Q: What does r2SCAN+rVV10 give for KCu8Se8 (P-3m1)?
A: The ΔE_f is -0.30 eV/atom.

Experimentally, Pb(OH)Cl (laurionite, Pnma) has a formation enthalpy of -110.1 kcal/mol.
Q: What does rev-vdW-DF2 give for Pb(OH)Cl (C2/m)?
A: The ΔE_f is -1.24 eV/atom.